Computed values

1. PdCo8 in I4/mmm: GGA-PBEsol transverse elastic wave velocity in the polycrystal 3.369 km s⁻¹, elastic Debye temperature θ_D 504.1 K
2. CuAu3In8 in Pm-3m: PET-OMAD-S (machine-learned potential) transverse elastic wave velocity in the polycrystal 1.408 km s⁻¹, elastic Debye temperature θ_D 167.2 K
3. Sr2CdAsSb in Cmc2_1: GGA-PBEsol transverse elastic wave velocity in the polycrystal 2.109 km s⁻¹, elastic Debye temperature θ_D 223.7 K
4. ScV3O6 in R3: MACE-MPA-0 (machine-learned potential) transverse elastic wave velocity in the polycrystal 3.927 km s⁻¹, elastic Debye temperature θ_D 590.5 K
5. Fe4SiGe3 in Im-3m: HSE06 hybrid DFT transverse elastic wave velocity in the polycrystal 2.157 km s⁻¹, elastic Debye temperature θ_D 326.9 K
6. GaAl2N2Sb in P2_1: r2SCAN meta-GGA transverse elastic wave velocity in the polycrystal 3.666 km s⁻¹, elastic Debye temperature θ_D 493.5 K
7. Na2Cd2SSe2 in C2/m: GGA-PBEsol transverse elastic wave velocity in the polycrystal 1.669 km s⁻¹, elastic Debye temperature θ_D 186.9 K
8. In3Ga2Sb3Te3 in Pmm2: PET-OMat-S (machine-learned potential) transverse elastic wave velocity in the polycrystal 1.600 km s⁻¹, elastic Debye temperature θ_D 160.8 K
9. Ti3Co6NiPt2 in C2/m: EAM (force field) (remark: doubtful: it relaxed to a cell whose proportions differ from the given one's by over 8%) transverse elastic wave velocity in the polycrystal 2.365 km s⁻¹, elastic Debye temperature θ_D 336.2 K
10. LaSc2In3Te6 in Cm: PET-OMat-S (machine-learned potential) transverse elastic wave velocity in the polycrystal 1.490 km s⁻¹, elastic Debye temperature θ_D 153.5 K
11. FeNiPd7 in Fmm2: EAM (force field) transverse elastic wave velocity in the polycrystal 2.177 km s⁻¹, elastic Debye temperature θ_D 302.6 K
12. LiCuZnSnS2Se2 in P1: MACE-MPA-0 (machine-learned potential) transverse elastic wave velocity in the polycrystal 2.186 km s⁻¹, elastic Debye temperature θ_D 256.9 K